Simulation summary

Crystal	Symmetry	Case	Functional	Remark	Result
beta-Si3N4	P63/m	Hf on Si's site, net spin 1 μB at charge -1 and 0 μB at charge -2	HISS	such barriers missed their lab check, and real ones can be far lower	Eb,n (classical, CC diagram, q = -1 before capture) 0.05 eV; activation barrier for capture of an electron at charge -1, Marcus model 0.06 eV
monoclinic HfO2	P21/c	interstitial F next to interstitial H, net spin 1 μB at charge -1 and 0 μB at charge -2, in a metastable form at charge -1	HISS	one charge is never the lowest (negative U); the pair isn't bound at some charges; such barriers missed their lab check, and real ones can be far lower	Eb,n (classical, CC diagram, q = -1 before capture) 0.12 eV; activation barrier for capture of an electron at charge -1, Marcus model 0.17 eV
diamond cubic Si	Fd-3m	B on Si's site next to a vacancy of Si, net spin 0 μB at charge +1 and 1 μB at charge 0	DD-r²SCAN	the carrier changes its orbital on the way; from an extrapolated curve; such barriers missed their lab check, and real ones can be far lower	Eb,n (classical, CC diagram, q = +1 before capture) 1.40 eV
4H-SiC	-	Pt interstitial (Pt_i), net spin 1 μB at charge -1 and 0 μB at charge -2	HISS	such barriers missed their lab check, and real ones can be far lower	Eb,n (classical, CC diagram, q = -1 before capture) 0.04 eV; activation barrier for capture of an electron at charge -1, Marcus model 0.04 eV
GaN	-	As substituting for Ga (As_Ga), net spin 1 μB at charge +1 and 0 μB at charge 0	HISS	one charge is never the lowest (negative U); from an extrapolated curve; such barriers missed their lab check, and real ones can be far lower	Eb,n (classical, CC diagram, q = +1 before capture) 0.00 eV; classical barrier to hole trapping by the defect in charge state 0, from configuration-coordinate curves 0.66 eV
InGaZnO4	P2/m, monoclinic	F interstitial (F_i), with its cations ordered, net spin 1 μB at charge 0 and 0 μB at charge -1	DD-r²SCAN	the carrier changes its orbital on the way; one vibration describes it poorly; from an extrapolated curve; such barriers missed their lab check, and real ones can be far lower	classical barrier to hole trapping by the defect in charge state -1, from configuration-coordinate curves 0.00 eV